Formula	Space group	System	Method	Remark	Result	lab value
cesium manganese zinc fluoride Cs2MnZnF6	P4/mmm, #123	-	PBE+U	-	formation energy -2.9 eV per atom	-
Al6Sb5Bi	P-4m2	-	PBE	-	elastic constant C33 73.44 GPa; elastic constant C44 35.08 GPa; hole mass (harmonic mean over directions) 0.134 m_e	-
AlB5N6	P-6m2	-	PET-OMAD-S (machine-learned potential)	doubtful: it includes the strain energy of another functional's geometry	formation energy -0.8 eV per atom	-
LiHO	Pmc2_1, #26	-	PBE+D3(BJ)	-	calculated smallest direct gap 4.656 eV	-
tantalum tungsten sulfide TaWS4	-	2D sheet, +0.75% uniaxial strain in its plane, at right angles to a shortest lattice vector	PBE	-	density of states within about 0.2 eV of the Fermi level 0.403 states/eV per atom	-
C54-TiSi2	-	at 6 GPa	r2SCAN	-	density of states within about 0.2 eV of the Fermi level 0.331 states/eV per atom; melting point 1990 K	TiSi2 (Fddd) at ambient pressure: melting point = 1540 °C (approximate)
tin germanide SnGe	P6_3/mmc, #194	-	r2SCAN	-	transverse speed of sound in a polycrystal 1.768 km/s; elastic Debye temperature 204.8 K	-
ThOs2B2	Fddd	+0.5% biaxial strain in the (010) plane	PBEsol	-	lowest optical phonon at the zone centre (negative if imaginary) 57.53 cm⁻¹	-